Al vacancy (V_Al) diffusion in AlN (triply negative) was studied in RPA+ on HSE06's orbitals (remark: not checked against measurements), where its energy barrier of the second-shortest elementary jump (3.11 Å) equals 2.13 eV. Within RPA+ on HSE06's orbitals, Mg migration by the interstitial mechanism in HfO2 (polar orthorhombic, charge +2) (remark: this method missed its lab check) is found to have a migration energy along the [0 0 1] direction of 2.31 eV. F diffusing interstitially in ZnSe (singly negative) was studied in HSE, where its migration barrier for 3D diffusion equals 1.23 eV. Within HSE, F diffusing interstitially in ordered zinc-blende InGaAs2 (singly negative) (remark: The lowest form's or the saddle's largest moves, in the smaller cell and then in HSE06, add up to over 0.8 Å, so HSE06's value is less sure; not checked against measurements) is found to have an activation energy for migration in the (0 0 1) plane of 0.66 eV. Within r²SCAN, Pd diffusing interstitially in ZnO (net charge 0) is found to have a migration barrier for 3D diffusion of 0.87 eV. Experiment gives Co (phase not stated) an activation energy of diffusion of 238.4 kJ/mol (for W, 1373 to 1573 K, chemical diffusion, 0-5 at% W). Within r²SCAN, Co-vacancy-assisted migration of Co-site W in hcp Co (remark: In r2SCAN this host's supercell distorts by itself, as its close-packed layers shift by about 0.02 Å into pairs, which gains about 0.3 eV) is found to have a migration barrier for 3D diffusion of 0.78 eV, an energy at the top of the highest solute-atom jump of 0.50 eV and an Ea for diffusion of 2.66 eV. Within HSE, Co migration by the interstitial mechanism in MgO (Fm-3m) (rock-salt, charge 0, unpaired electrons: 1) is found to have a migration barrier for 3D diffusion of 0.14 eV. Within HSE, As diffusing interstitially in ordered crystalline InGaZnO4 (triply positive) is found to have a migration energy along [0 1 0] of 1.45 eV. Within r²SCAN, Si diffusing interstitially in bulk 2H-WS2 (doubly positive) (remark: r2SCAN's barrier changed by -0.11 eV from the smaller supercell to the larger, so it may not be converged in the cell's size) is found to have a (0 0 1) in-plane migration barrier of 1.30 eV. Within HSE, Si-vacancy-assisted migration of Si-site Ga in 4H-SiC (doubly negative, unpaired electrons: 3) (remark: The lowest form has the vacancy as far from the guest as the definition allows, so they may repel, and be kept together only by the definition; At the lowest form or the saddle a carrier is only weakly bound, and spreads over much of the supercell; If the spin changes on the way, to 1 unpaired electrons, the barrier in r2SCAN could be as low as 3.64 eV; If the spin changes on the way, to 1 unpaired electrons, the barrier in HSE06 could be as low as 3.52 eV; this method missed its lab check) is found to have an activation energy for migration in the (0 0 1) plane of 3.78 eV. La-vacancy-assisted migration of La-site Mg in hexagonal La2O3 (net charge -4) was studied in CCSD(T) embedded in RPA+ (remark: The guest and the vacancy have formal charges of one sign, so they may repel, and be kept together only by the definition; In earlier runs, with structures that HSE06 relaxed itself, its barrier was 1.38 eV, so r2SCAN's may not suit this or the later methods; this method missed its lab check), where its activation energy for migration in the (0 0 1) plane equals 1.57 eV. Within r²SCAN, N diffusing interstitially in β-Ga2O3 (triply positive) is found to have a migration energy along [0 1 0] of 0.66 eV, an upper bound on the migration barrier in the (2 0 -1) plane of 1.86 eV and an upper bound for the barrier height of long-range 3-D migration of 2.00 eV. N-vacancy-assisted migration of N-site O in β-Si3N4 (doubly positive) was studied in RPA+ on r2SCAN's orbitals (remark: At the highest saddle the closed shell isn't the lowest electronic state; this method missed its lab check), where its migration energy along the [0 0 1] direction equals 5.24 eV. Within RPA+ on r2SCAN's orbitals, Ni diffusing interstitially in θ-Al2O3 (doubly positive, unpaired electrons: 2) (remark: this method missed its lab check) is found to have a migration energy along the [0 1 0] direction of 0.61 eV. Within HSE, Zn diffusing interstitially in monoclinic ZrO2 (doubly positive) (remark: this method missed its lab check) is found to have an activation energy for migration in the (1 0 0) plane of 2.07 eV. In diffusing interstitially in diamond-cubic C (singly positive) was studied in r²SCAN (remark: In r2SCAN a form with the displaced host atom further from the guest, or the host further rearranged, lies up to 0.6 eV below the lowest compact form; At the highest saddle the closed shell isn't the lowest electronic state; If the spin changes on the way, to 2 unpaired electrons, the barrier in r2SCAN could be as low as 4.68 eV; If the spin changes on the way, to 2 unpaired electrons, the barrier in HSE06 could be as low as 4.81 eV), where its activation energy for 3D migration equals 4.89 eV. Within r²SCAN, S migration by the interstitial mechanism in AlAs (F-43m) (zinc-blende, charge -2) is found to have a migration barrier for 3D diffusion of 1.48 eV. O-vacancy-assisted migration of O-site N in tetragonal SnO (singly negative) was studied in r²SCAN (remark: In r2SCAN, at the highest saddle, a mostly filled level lies 0.15 eV above the host's conduction edge, so with that method's gap the defect may not hold this charge there), where its (0 0 1) in-plane migration barrier equals 1.82 eV, its energy at the top of the highest solute-atom jump equals 1.82 eV and its upper bound for the barrier height of long-range 3-D migration equals 3.54 eV. Within r²SCAN, Ni-vacancy-assisted migration of Ni-site Mg in fluorite-type NiSi2 (remark: In r2SCAN the search met a form with two or more host atoms on other elements' sites, 2.6 eV under the path's top; The r2SCAN search in 96 sites also met a path whose top is at only about 3.5 eV) is found to have a migration barrier for 3D diffusion of 3.90 eV. Within RPA+ on r2SCAN's orbitals, He diffusing interstitially in anatase TiO2 (net charge 0) (remark: this method missed its lab check) is found to have an activation energy for 3D migration of 0.21 eV. In migration by the interstitial mechanism in EuIn2P2 (P63/mmc) (path: the easiest) was studied in r2SCAN+rVV10 on a learned potential's paths, where its migration energy equals 0.34 eV. Within r²SCAN, Mn diffusing interstitially in rutile GeO2 (singly positive, unpaired electrons: 4) (remark: At the lowest form or the saddle a carrier is only weakly bound, and spreads over much of the supercell) is found to have a migration energy along [0 0 1] of 0.88 eV and an upper bound for the barrier height of long-range 3-D migration of 1.54 eV. Within HSE, Sb diffusing interstitially in tetragonal SrTiO3 (triply positive) (remark: At the highest saddle the closed shell isn't the lowest electronic state) is found to have a migration barrier for 3D diffusion of 2.34 eV. Al migration by the interstitial mechanism in GaP (zinc-blende, charge +1) was studied in RPA+ on r2SCAN's orbitals, where its activation energy for 3D migration equals 1.33 eV. Within HSE06 on a learned potential's paths, Cd vacancy (V_Cd) diffusion in cubic CdO (Fm-3m, cubic) (ion charge: 2, path: the easiest) is found to have a migration energy of 1.08 eV. Within r²SCAN, O-vacancy-assisted migration of O-site N in garnet Y3Al5O12 (singly positive) is found to have a migration barrier for 3D diffusion of 1.43 eV and an energy at the top of the highest solute-atom jump of 0.93 eV. Within r²SCAN, Hf diffusing interstitially in zinc-blende ZnS (doubly positive) is found to have a migration barrier for 3D diffusion of 0.76 eV. Zn diffusing interstitially in GaAs (doubly positive) was studied in r²SCAN, where its activation energy for 3D migration equals 0.44 eV. Ba vacancy (V_Ba) diffusion in orthorhombic BaNb2O6 (C222_1, orthorhombic) (ion charge: 2, path: the easiest) was studied in r2SCAN on a learned potential's paths, where its migration energy equals 2.08 eV. Se vacancy (V_Se) diffusion in orthorhombic SnSe (Pnma, orthorhombic) (ion charge: -2, path: the easiest) was studied in HSE06 on a learned potential's paths, where its migration energy equals 0.66 eV. Cl diffusing interstitially in bulk 2H-MoS2 (singly positive) was studied in r²SCAN (remark: this method missed its lab check), where its activation energy for migration in the (0 0 1) plane equals 0.07 eV. Within r²SCAN, He diffusing interstitially in hexagonal BN (net charge 0) is found to have a (0 0 1) in-plane migration barrier of 0.26 eV.